Calculated properties

crystal & space group & case & method & remark & result \\
\hline
Cr2AsPS8 & - & two-dimensional crystal & r²SCAN & - & formation energy -0.52 eV/atom \\
LuY (10-10) surface & R-3m & 4.0 Å thick film & GGA-PBE & doubtful: it includes the strain energy of another functional's geometry & surface energy 1.14 J/m2 \\